DFT results

compound  symmetry  system  theory  remark  result  experiment
Ba1 La1 O8 Ru1 Sr2 Zn1  Amm2  -  SevenNet-0 (machine-learned potential)  -  V/N 15 Å^3/atom  -
As3 B2 In2 P1  P-4m2  -  HSEsol  -  calculated bandgap energy 0.5 eV  -
theta-aluminum oxide  -  point defect Re(Al) (4-fold site), 4.17% Re substitution  HSE  -  calculated largest energy gap near the Fermi level 3.043 eV; calculated energy gap between occupied and unoccupied states 3.043 eV; total spin magnetic moment of the cell 2 μB; largest on-site spin moment 1.093 μB  undoped Al2O3 (θ, C2/m): band gap = 7.4 eV
Ru3PtPd2Si3  Pm  Pb substituting for Pt, 1 in 4  r²SCAN  -  N(E) within ~0.4 eV of EF 0.646 states/eV per atom  -
ordered AlP0.875As0.125  Amm2  point defect Ga(Al) (site 6 of 6), 1-in-16 replacement  HSE  -  calculated largest energy gap near the Fermi level 2.149 eV; calculated energy gap between occupied and unoccupied states 2.149 eV  -
Ge5 Sn1  Pmm2  -  DFT-LDA  -  N(E) within ~0.4 eV of EF 0.070 states/eV per atom  -
Ca2NiAgC  P4/mmm  neutral C-on-Ni antisite, 30-atom cell, from the pure elements  HSE  doubtful: it includes the strain energy of another functional's geometry  ΔEf 0.6 eV  -
Al6 Cu1 Ti7  P2/m  point defect Mg(Ti) (site 2 of 4), 1-in-14 replacement  DFT-LDA  -  N(E) within ~0.4 eV of EF 0.887 states/eV per atom  -